Simulation summary

the fragmentation of GaS into gallium and sulfur atoms in the vapor phase was studied in PBE0-D3(BJ)//ωB97X-D3(BJ) (remark: not checked against measurements), where its ΔE_diss(0 K) equals 3.61 eV.
the gas-phase dissociation CuCp(N2) → CuCp + N2 was studied in PBE0-D3(BJ)//ωB97X-D3(BJ) (remark: not checked against measurements), where its ΔE_diss(0 K) equals 1.18 eV.
CF3OCHF2(g) dissociating to CHF2O(g) and CF3(g) (parent molecule: difluoromethyl trifluoromethyl ether) was studied in r2SCAN-D4//ωB97X-D3(BJ) (remark: not checked against measurements), where its ΔE_diss(0 K) equals 4.11 eV.
Ba(OH) → Ba + OH (gas phase) was studied in CCSD(T)//ωB97X-D3(BJ) (remark: not checked against measurements), where its ΔE_diss(0 K) equals 4.44 eV.
the gas-phase dissociation SiEt2Cl2 → SiEtCl2 + C2H5 was studied in ωB97M-V//ωB97X-D3(BJ) (remark: not checked against measurements), where its ΔE_diss(0 K) equals 3.88 eV.
the gas-phase dissociation YCl3(PH3) → YCl3 + PH3 was studied in B2GP-PLYP-D3(BJ)//ωB97X-D3(BJ) (remark: not checked against measurements), where its ΔE_diss(0 K) equals 0.97 eV.
the gas-phase dissociation ZrCl4(NCMe) → ZrCl3(NCMe) + Cl (NCMe: acetonitrile) was studied in B2GP-PLYP-D3(BJ)//ωB97X-D3(BJ) (remark: not checked against measurements), where its ΔE_diss(0 K) equals 4.74 eV.
Within B2GP-PLYP-D3(BJ)//ωB97X-D3(BJ), the gas-phase dissociation AsH2(iPr) → AsH(iPr) + H (remark: not checked against measurements) is found to have a ΔE_diss(0 K) of 3.00 eV.
the gas-phase bond fission of IrOF3 yielding IrF3 + O was studied in PBE0-D3(BJ)//ωB97X-D3(BJ) (remark: not checked against measurements), where its ΔE_diss(0 K) equals 3.86 eV.
Within ωB97M-V//ωB97X-D3(BJ), the gas-phase dissociation BF(OH2) → BF + H2O (remark: not checked against measurements; the neutral has a lower form) is found to have a ΔE_diss(0 K) of 0.04 eV.
the gas-phase dissociation AsHMe → AsMe + H was studied in r2SCAN-D4//ωB97X-D3(BJ) (remark: not checked against measurements), where its ΔE_diss(0 K) equals 2.88 eV.
Within CCSD(T)//ωB97X-D3(BJ), the gas-phase bond fission of WO2H2 yielding WO2H + H (remark: not checked against measurements; some of this molecule's thresholds have a large triples correction) is found to have a ΔE_diss(0 K) of 3.46 eV.
Within PBE0-D3(BJ)//ωB97X-D3(BJ), the gas-phase bond fission of RuO2H2 yielding Ru(O)H2 + O (remark: not checked against measurements) is found to have a ΔE_diss(0 K) of 5.13 eV.
Within PBE0-D3(BJ)//ωB97X-D3(BJ), the gas-phase dissociation La(OMe) → La + OCH3 (remark: not checked against measurements; an atom's spin-orbit lowering may be too small) is found to have a ΔE_diss(0 K) of 4.72 eV.
the gas-phase bond fission of V(O)H yielding VO + H was studied in PBE0-D3(BJ)//ωB97X-D3(BJ) (remark: not checked against measurements), where its ΔE_diss(0 K) equals 2.30 eV.
the gas-phase dissociation Si(NMe2)3(OiPr) → Si(NMe2)2(OiPr) + NMe2 was studied in PBE0-D3(BJ)//ωB97X-D3(BJ) (remark: not checked against measurements), where its ΔE_diss(0 K) equals 4.06 eV.
the gas-phase dissociation ZnMeEt → ZnMe + C2H5 was studied in ωB97M-V//ωB97X-D3(BJ) (remark: not checked against measurements), where its ΔE_diss(0 K) equals 2.89 eV.
the gas-phase dissociation SiMe3(NiPr2) → SiMe2(NiPr2) + CH3 was studied in r2SCAN-D4//ωB97X-D3(BJ) (remark: not checked against measurements), where its ΔE_diss(0 K) equals 3.51 eV.
the gas-phase bond fission of YH2 yielding YH + H was studied in ωB97M-V//ωB97X-D3(BJ) (remark: not checked against measurements), where its ΔE_diss(0 K) equals 2.58 eV.
Within PBE0-D3(BJ)//ωB97X-D3(BJ), the gas-phase dissociation ZnCl(NEtMe) → Zn(NEtMe) + Cl (remark: not checked against measurements) is found to have a ΔE_diss(0 K) of 4.57 eV.
Within CCSD(T)//ωB97X-D3(BJ), the gas-phase dissociation SnMe3(SiH3) → SnMe3 + SiH3 (remark: not checked against measurements) is found to have a ΔE_diss(0 K) of 2.89 eV.
Within CCSD(T)//ωB97X-D3(BJ), the gas-phase dissociation GeH2Br → GeHBr + H (remark: not checked against measurements) is found to have a ΔE_diss(0 K) of 1.92 eV.
the gas-phase dissociation SiH2(NCMe) → SiH(NCMe) + H (NCMe: acetonitrile) was studied in r2SCAN-D4//ωB97X-D3(BJ) (remark: not checked against measurements), where its ΔE_diss(0 K) equals 2.91 eV.
the gas-phase bond fission of BaF2 yielding BaF + F was studied in r2SCAN-D4//ωB97X-D3(BJ) (remark: not checked against measurements), where its ΔE_diss(0 K) equals 6.07 eV.
Within PBE0-D3(BJ)//ωB97X-D3(BJ), the gas-phase dissociation CH2FCF2 → CH2=CF2 + F (parent molecule: 1,1,2-trifluoroethyl radical) (remark: not checked against measurements) is found to have a ΔE_diss(0 K) of 2.07 eV.
Within B2GP-PLYP-D3(BJ)//ωB97X-D3(BJ), the gas-phase bond fission of GeFI yielding GeI + F (remark: not checked against measurements) is found to have a ΔE_diss(0 K) of 5.25 eV.
Within ωB97M-V//ωB97X-D3(BJ), the gas-phase dissociation Mo(NtBu)(OH)2 → Mo(NtBu)(OH) + OH (remark: not checked against measurements; a ground state's spin is unsure) is found to have a ΔE_diss(0 K) of 4.27 eV.
the gas-phase dissociation LuCl2 → LuCl + Cl was studied in CCSD(T)//ωB97X-D3(BJ) (remark: not checked against measurements), where its ΔE_diss(0 K) equals 4.34 eV.
C2F5COF(g) dissociating to C2F5(g) and FCO(g) (parent molecule: pentafluoropropionyl fluoride) was studied in r2SCAN-D4//ωB97X-D3(BJ) (remark: not checked against measurements), where its ΔE_diss(0 K) equals 3.42 eV.
InH2(NiPr2)(g) dissociating to InH2(g) and NiPr2(g) was studied in ωB97M-V//ωB97X-D3(BJ) (remark: not checked against measurements), where its ΔE_diss(0 K) equals 2.68 eV.
Within r2SCAN-D4//ωB97X-D3(BJ), the gas-phase dissociation Mn(EtCp) → Mn + EtCp (remark: not checked against measurements) is found to have a ΔE_diss(0 K) of 2.76 eV.
Within B2GP-PLYP-D3(BJ)//ωB97X-D3(BJ), the gas-phase dissociation AlHMeCl → AlHCl + CH3 (remark: not checked against measurements) is found to have a ΔE_diss(0 K) of 3.45 eV.